First-principles data

According to DFT (r2SCAN), ThIrSi (space group #194) has a mean atomic volume of 21 A^3/atom.
According to DFT (r2SCAN), Pt3Ga2Al3Si (space group #44) has a transparency bandwidth above the lowest plasmon energy of 0.00 eV, a spectral width of the hyperbolic region of 0.00 eV, a chroma C* of 43, a perceptual lightness L* of 91, a CIE a* of -9 and a b* component in CIE L*a*b* color space of 42.
At the DFT (r2SCAN) level, LuZnSn (space group #194) shows a calculated density of 9.05 g/cm3, a decomposition energy (negative if stable) of -42 meV atom⁻¹, a cohesive energy of 3.57 eV atom⁻¹ and a density of states at the Fermi level of 0.15 per eV per atom.
According to DFT (r2SCAN), hafnium phosphide (space group #225) has a formation enthalpy of -1.4 eV atom⁻¹.
According to r2SCAN+rVV10, RaSrNH (space group R-3m) has a mean atomic volume of 22 A^3/atom.
At the DFT (r2SCAN) level, cesium trifluoride (space group #140) shows a formation enthalpy of -1.6 eV atom⁻¹.
At the r2SCAN+rVV10 level, CsCd4AsS3 (space group #156) shows a mean atomic volume of 27 A^3/atom.
At the hybrid DFT (HSE06) level, LiGaSiO4 (space group #82) shows a calculated band gap of 6.2 eV.
According to DFT (r2SCAN), thorium monoselenide (space group #221) has a calculated density of 10.50 g/cm3, a decomposition energy (negative if stable) of 165 meV atom⁻¹, a cohesive energy of 5.79 eV atom⁻¹ and a density of states at the Fermi level of 0.41 per eV per atom. When ThSe (NaCl type, Fm-3m) is measured, the density is 10.2 g/cm³ (X-ray density, X-ray diffraction).
According to r2SCAN with independent particles and HSE06's gap, at 589 nm, Hg3SnF6 (space group #205) has a birefringence at 589 nm (if below the direct band gap) of 0.000.
According to r2SCAN, from the Fermi surface, CsCo2As2 (space group I4/mmm) has an average Drude plasma frequency of 3.02 eV.
According to r2SCAN+rVV10, Ca3UN4 (space group I4/mmm) has a mean atomic volume of 15 A^3/atom.
At the time-dependent LDA level, ScBeB4 (space group Cmmm) shows a position of the main maximum of −Im(1/ε) in TD-DFT of 22.0 eV.
According to DFT (r2SCAN), La4BC5 (space group #123) has a formation enthalpy of -0.3 eV atom⁻¹.
At the hybrid DFT (HSE06) level, LiPb3BiO5 (space group #8) shows a formation enthalpy of -1.2 eV atom⁻¹.
According to DFT (r2SCAN), LiY2MgRh8 (space group #115) has a formation enthalpy of -0.5 eV atom⁻¹.